Computed values

compound; system; functional; remark; result
amorphous TiO2 with 4.1 OH per nm²; "reaction O-[C6H11]* + MoO2Cl2 → O-MoOCl2(O[C6H11])* at a full inhibitor layer of 3-hexyne (bound by hexyne + H* → C6H11*; 2.7 per nm²), 1.46 nm² cell"; rev-vdW-DF2//r2SCAN+rVV10; "not checked against measurements; one patch of a glass that a learned potential made"; E(adsorbed products) − E(separated reactants) -0.39 eV
amorphous indium zinc oxide with an atomic In:Zn ratio of 1:3; O atom (bonded to 4 Zn at 1.92 to 2.17 Å), defect-free, quenched sample 1; LAK on r2SCAN geometries; "such values missed their lab check; a learned potential made the glass"; oxygen-17 quadrupolar coupling C_Q -2.09 MHz
amorphous indium gallium oxide with an atomic In:Ga ratio of 3:1; O atom (neighbours In at 2.01 Å (which has 4 O), In at 2.08 Å (6 O), In at 2.11 Å (5 O)), defect-free, quenched sample 2, 1 eV broadening, energy scale calibrated to ZnO's measured peak; r2SCAN with half a core hole; "not checked against measurements; a learned potential made the glass"; "absolute height of the 1st of 3 peaks in the oxygen K-edge absorption spectrum 1.11 Mb; σ_peak (O K-edge, 2nd of 3 peaks) 0.57 Mb; O K-edge absorption cross section at the 3rd of 3 peaks 0.51 Mb"
hydroxylated monoclinic ZrO2(-111), with 4.5 bridging OH per nm²; reaction O-H* + MoO2Br2 → O-MoO2Br* + HBr, 1.33 nm² cell, gas at 10 Pa; transition-state theory on HSE06-D3(BJ)//r2SCAN+rVV10; "r2SCAN+rVV10 missed its lab check on sticking probabilities; includes a rearrangement of the surface; the adsorbed molecule has a nearly broken bond; with estimated vibrations"; "log10 of the site-normalized net reaction rate in s⁻¹ at 150 °C, with competing channels neglected 4.1; log10 of the site-normalized net reaction rate in s⁻¹ at 250 °C, with competing channels neglected 4.1; log10 of the site-normalized net reaction rate in s⁻¹ at 350 °C, with competing channels neglected 4.1; log10 of the site-normalized net reaction rate in s⁻¹ at 450 °C, with competing channels neglected 4.1"